First-principles data

Compound & Symmetry & System & Method & ¹³C Fermi contact term a [MHz] & Anisotropic ¹³C HFC A$_{aniso}$ (A∥ = A$_{iso}$ + 2A_aniso) [MHz] & Local spin population from Voronoi analysis [electrons] \\
\hline
4H-SiC & P63mc & Ni on Si's site, 4H polytype, charge -1, spin 3/2, on the hexagonal site of Si, about C3v symmetry, nucleus: C with 4 Si at 1.88 to 1.89 Å, 4.75 Å from the atom with the most spin, mean of 3 alike & DD-PBE0 on HSE06 geometries & 3.56 & 0.74 & 0.018 \\